Computed values

At the r2SCAN level, monoclinic Ba3Al2Ge4 (C2/m) shows an imaginary part of the interband dielectric function at 0.5 eV of 13, an imaginary part of the interband dielectric function at 0.75 eV of 9.2, an imaginary part of the interband dielectric function at 1 eV of 7.0, an imaginary part of the interband dielectric function at 1.25 eV of 8.2, an imaginary part of the interband dielectric function at 1.5 eV of 13 and an imaginary part of the interband dielectric function at 2 eV of 17. At the r2SCAN level, trigonal NaBiHgF6 (P3) shows an E_form of -2.39 eV/atom. According to r2SCAN+U, rhombohedral Cr3Nb(PO4)6 (R3) has an E_form of -2.33 eV/atom. At the r2SCAN+rVV10 level, orthorhombic Cs2PdBr3Cl (Amm2) shows an electron effective mass along b of 0.73 mₑ, an effective electron mass in the c direction of 0.84 mₑ and an electron effective mass along the a axis of 32 mₑ. At the r2SCAN level, orthorhombic Y12Pd5In (Immm) shows a width of the photon-energy range with hyperbolic dispersion of 0.00 eV and an average interband ε₂ between 800 and 2500 nm of 39. At the r2SCAN level, Ti5Fe4Co (P4/mmm) shows a ρλ along the worst axis of 16.3 ×10⁻¹⁶ Ω m² and a current spin polarization of 23 %. At the r2SCAN level, TiPd4Au2 (C2/m) shows a K0 of 177 GPa. According to r2SCAN shifted to the HSE06 gap, CeTa4O12 (I4/mmm) has a n⊥c (λ = 589 nm) of 2.24 and a refractive index nc at 589 nm of 2.43. According to r2SCAN, monoclinic Zr2TiNi4As4 (Pm) has an occupation n_4d per Zr atom of 3.2, a DOS-weighted average of E − EF over occupied Zr 4d states of -3.12 eV, an occupation n_3d per Ti atom of 2.9, a DOS-weighted average of E − EF over occupied Ti 3d states of -2.26 eV, an occupation n_3d per Ni atom of 8.9 and a DOS-weighted average of E − EF over occupied Ni 3d states of -2.29 eV. At the r2SCAN+rVV10 shifted to the HSE06 gap level, monoclinic BaAs3 (P2_1/c) shows a calculated absorption threshold measured from the band-gap energy of 0.25 eV, an E_onset (direct absorption, α = 10/μm) of 1.99 eV, an optical absorption coefficient for vertical transitions at a wavelength of 589 nm of 18 per μm and a theoretical maximum power conversion efficiency of a 0.5 μm thick solar cell from direct absorption of 22.4 %. At the r2SCAN level, orthorhombic Li3BrCl2 (Fdd2) shows an effective mass of holes in the c direction of 2.9 mₑ, a hole effective mass along the a axis of 3.5 mₑ and an effective mass of holes in the b direction of 24 mₑ. At the r2SCAN level, tetragonal Hf2Pd9Bi (P4/mmm) shows a Drude plasma energy ħΩ_p of 2.43 eV, an rms band velocity at the Fermi level of 3.65 ×10⁵ m/s, a ρ0λ product of 32.8 ×10⁻¹⁶ Ω m², a minimum plasma frequency of 1.74 eV, a largest intraband plasma frequency of 2.71 eV and a ρλ product along the best axis of 26.5 ×10⁻¹⁶ Ω m².